At the r2SCAN+rVV10 level, CdHgMg2Se4 (space group No. 121) shows a density of 5.15 g/cm³, an energy above competing phases of 26 meV/atom and a cohesive energy of 3.02 eV/atom.
According to r²SCAN, ZnAuLu2 (space group No. 225) has a bulk modulus of 91 GPa.
According to r²SCAN, GaInTeSe (space group No. 187) has a volume of 31 Å³/atom.
At the r2SCAN+U+rVV10 level, Y5Mo2O12 (space group C2) shows a calculated band gap of 1.2 eV.
According to HSE06, Ga2TeS2 (space group No. 109) has a calculated band gap of 3.0 eV.
At the r²SCAN level, strontium indium oxide (space group No. 227) shows a density of 5.96 g/cm³, an energy above competing phases of 60 meV/atom and a cohesive energy of 4.75 eV/atom.
According to r2SCAN, against HSE06's band edges, a Cu dopant on an Ag site (Cu_{Ag}) in CdAg2SiS4 (space group No. 121) has a defect's donor level, below the conduction-band bottom of 1.91 eV, a defect's deepest level, from the nearer band edge of 0.19 eV, a peak of the defect's emission of 1.72 eV and a defect's classical barrier to capture of 3.90 eV.
At the r²SCAN level, the (111) L12 Ir3Pa surface shows a surface energy of 2.3 J/m2.